{"formula": "FeMn7", "sg": "Fm-3m", "case": "neutral manganese vacancy defect (next to 12 Mn), 32-atom cell, Fe-rich", "xc": "DFT-r2SCAN", "remark": "doubtful", "formation energy [eV]": 1.53}
{"formula": "C2Hf4N3Nb", "sg": "I4mm", "case": "neutral carbon vacancy defect (next to 2 Hf and 4 Nb), 50-atom cell, from the pure elements", "xc": "DFT-PBEsol", "formation energy [eV]": 0.74}
{"formula": "S2SeTeZn4", "sg": "P3m1", "case": "neutral sulfur vacancy defect (site 1 of 4), 48-atom cell, from the pure elements", "xc": "rev-vdW-DF2", "remark": "doubtful: it includes the strain energy of another functional's geometry", "formation energy [eV]": 3.38}
{"formula": "Au3BaBi3", "sg": "P6_3/m", "case": "neutral bismuth vacancy defect, 28-atom cell, from the pure elements", "xc": "PET-OMat-S (machine-learned potential)", "formation energy [eV]": 0.86}
{"formula": "Cd3MgSe2Te2", "sg": "P3m1", "case": "neutral tellurium vacancy defect (site 3 of 4), 48-atom cell, from the pure elements", "xc": "DFT (LDA)", "remark": "doubtful: it includes the strain energy of another functional's geometry", "formation energy [eV]": 3.75}
{"formula": "Ba2Pd3AgIn4", "sg": "C222", "case": "neutral Pd vacancy (4-fold site), 30-atom cell, from the pure elements", "xc": "AM05", "remark": "doubtful: it includes the strain energy of another functional's geometry", "formation energy [eV]": 1.10}
{"formula": "CdMg2O4Zn", "sg": "P4/mmm", "case": "neutral oxygen vacancy defect (next to 4 Cd and 2 Zn), 32-atom cell, from the pure elements", "xc": "DFT-HSE06", "remark": "doubtful: it includes the strain energy of another functional's geometry", "formation energy [eV]": 2.89}
{"formula": "Cs2HfBrI5", "sg": "I4mm", "case": "neutral Hf interstitial, 36-atom cell, from the pure elements", "xc": "DFT-PBEsol", "formation energy [eV]": 3.41}
{"formula": "Ca3Cu2Ni2As4", "sg": "P-3m1", "case": "neutral Ni vacancy, 33-atom cell, from the pure elements", "xc": "DFT-PBEsol", "formation energy [eV]": 1.40}
{"formula": "HfSe8TaZr2", "sg": "P2/m", "case": "neutral zirconium vacancy defect (site 2 of 2), 24-atom cell, from the pure elements", "xc": "PET-MAD-S 1.6 (machine-learned potential)", "remark": "doubtful: it includes the strain energy of another functional's geometry", "formation energy [eV]": 6.94}
{"formula": "Cd4S6SeZn3", "sg": "R3m", "case": "neutral sulfur vacancy defect (site 5 of 6), 42-atom cell, from the pure elements", "xc": "DFT-PBEsol", "formation energy [eV]": 3.79}
{"formula": "Hf2NbTe2", "sg": "I4/mmm", "case": "neutral Hf vacancy, 25-atom cell, from the pure elements", "xc": "PET-OMat-S (machine-learned potential)", "remark": "doubtful: it includes the strain energy of another functional's geometry", "formation energy [eV]": 3.18}
{"formula": "CaLa2NSb", "sg": "P4/mmm", "case": "neutral lanthanum vacancy defect, 30-atom cell, from the pure elements", "xc": "DFT-r2SCAN", "formation energy [eV]": 0.38}
{"formula": "AgFPbSe", "sg": "P4/nmm", "case": "neutral hydrogen interstitial, 32-atom cell, from the pure elements", "xc": "PET-OMAD-S (machine-learned potential)", "formation energy [eV]": 0.80}
{"formula": "CdSe4TeZn4", "sg": "Cm", "case": "neutral selenium vacancy defect (site 1 of 4), 30-atom cell, from the pure elements", "xc": "DFT-PBEsol", "formation energy [eV]": 2.95}
{"formula": "BaGaIrO6", "sg": "P312", "case": "neutral oxygen vacancy defect, 27-atom cell, from the pure elements", "xc": "SevenNet-0 (machine-learned potential)", "formation energy [eV]": 0.32}
{"formula": "MgPd3O6", "sg": "Cmmm", "case": "neutral O vacancy (3-fold site), 40-atom cell, from the pure elements", "xc": "DFT-PBEsol", "formation energy [eV]": 2.03}
{"formula": "Ga2AlP3", "sg": "Cm", "case": "neutral Al interstitial, 36-atom cell, from the pure elements", "xc": "DFT-r2SCAN", "formation energy [eV]": 4.35}
{"formula": "Pd2Rh5Ru", "sg": "I4/mmm", "case": "neutral rhodium on the palladium site, 32-atom cell, from the pure elements", "xc": "DFT-HSE06", "remark": "doubtful: it includes the strain energy of another functional's geometry", "formation energy [eV]": -0.06}
{"formula": "AgMg4PdPt2", "sg": "R-3m", "case": "neutral palladium on the magnesium site (14-fold site), 32-atom cell, from the pure elements", "xc": "DFT-HSE06", "remark": "doubtful: it includes the strain energy of another functional's geometry", "formation energy [eV]": 0.82}
{"formula": "AgCu2Pd3", "sg": "P4/mmm", "case": "neutral copper vacancy defect, 24-atom cell, from the pure elements", "xc": "DFT-HSE06", "remark": "doubtful: it includes the strain energy of another functional's geometry", "formation energy [eV]": 1.54}
{"formula": "AlGa9Mg2", "sg": "P4/mmm", "case": "neutral magnesium vacancy defect, 24-atom cell, from the pure elements", "xc": "DFT-r2SCAN", "formation energy [eV]": 0.48}
{"formula": "GeLa6Sn", "sg": "P4/mmm", "case": "neutral lanthanum vacancy defect (next to 8 La and 4 Sn), 32-atom cell, from the pure elements", "xc": "PET-OMAD-S (machine-learned potential)", "formation energy [eV]": 1.16}
{"formula": "Sr8PtBi5", "sg": "I-4", "case": "neutral Bi vacancy (site 1 of 2), 28-atom cell, from the pure elements", "xc": "DFT-r2SCAN", "formation energy [eV]": 1.37}